Calculated properties

monoclinic SiAs; r2SCAN+rVV10; density ρ 3.74 g cm⁻³; energy relative to the most stable decomposition products -35 meV/atom; cohesion energy 4.05 eV atom⁻¹; vs measured: density 3.76 g/cm³